Simulation summary

[derived from Eliashberg theory (on r²SCAN's linear response, with PBEsol's spin-orbit correction)] barium lanthanum telluride (BaLa2Te3) [No. 164]: depairing current density without defects = 0.00 MA/cm²
[derived from Eliashberg theory (on r²SCAN's linear response, with PBEsol's spin-orbit correction)] AcH2 [Fm-3m]: depairing current density without defects = 0.00 MA/cm²
[derived from Eliashberg theory (on r²SCAN's linear response, with PBEsol's spin-orbit correction)] hafnium niobium carbide (HfNb2C3) [No. 164]: depairing current density without defects = 55 MA/cm²
[derived from Eliashberg theory (on r²SCAN's linear response, with PBEsol's spin-orbit correction)] intermetallic Hf3Sn [No. 194], spin-orbit: if heavy: depairing current density without defects = 13.11 MA/cm²
[derived from Eliashberg theory (on r²SCAN's linear response, with PBEsol's spin-orbit correction)] mercury antimonide (HgSb2) [No. 164]: depairing current density without defects = 12.1 MA/cm²
[derived from Eliashberg theory (on r²SCAN's linear response, with PBEsol's spin-orbit correction)] Hf2ZrN [Cmmm]: depairing current density without defects = 0.00 MA/cm²
[derived from Eliashberg theory (on r²SCAN's linear response, with PBEsol's spin-orbit correction)] intermetallic Hf2MoAl3 [No. 194], spin-orbit: if heavy: depairing current density without defects = 8.57 MA/cm²
[derived from Eliashberg theory (on r²SCAN's linear response, with PBEsol's spin-orbit correction)] tantalum niobium carbide (TaNb4C4) [No. 12], spin-orbit: if heavy: depairing current density without defects = 5.9 MA/cm²
[derived from Eliashberg theory (on r²SCAN's linear response, with PBEsol's spin-orbit correction)] NaCl-type tin antimonide: depairing current density without defects = 25.6 MA/cm²
[derived from Eliashberg theory (on r²SCAN's linear response, with PBEsol's spin-orbit correction)] hafnium nitride (Hf8N5) [No. 115]: depairing current density without defects = 13.4 MA/cm²
[derived from Eliashberg theory (on r²SCAN's linear response, with PBEsol's spin-orbit correction)] intermetallic HfZr3 [No. 194]: depairing current density without defects = 5.34 MA/cm²
[derived from Eliashberg theory (on r²SCAN's linear response, with PBEsol's spin-orbit correction)] In4SbSe3 [No. 139]: depairing current density without defects = 25.5 MA/cm²
[derived from Eliashberg theory (on r²SCAN's linear response, with PBEsol's spin-orbit correction)] Y2Ir5P2 [P4/mmm]: depairing current density without defects = 0.00 MA/cm²
[derived from Eliashberg theory (on r²SCAN's linear response, with PBEsol's spin-orbit correction)] hafnium aluminum germanide (Hf2AlGe3) [No. 38], spin-orbit: if heavy: depairing current density without defects = 0.00 MA/cm²